crystal, space group, theory, remark, energy of mixing from SnPt2SSe5 and SnPt2STe5 in the Cm structure [meV/atom]
Pt2 S1 Se1 Sn1 Te4, #8, PET-MAD-S 1.6 (machine-learned potential), doubtful: it includes the strain energy of another functional's geometry, -4.596